At the HSE12s level, Ca3SnPb2Hg3O6Cl6 (space group Cm) (remark: doubtful: it includes the strain energy of another functional's geometry) shows an energy of mixing from CaPbHgO2Cl2 and CaSnHgO2Cl2 in the Cm structure of -4.623 meV/atom.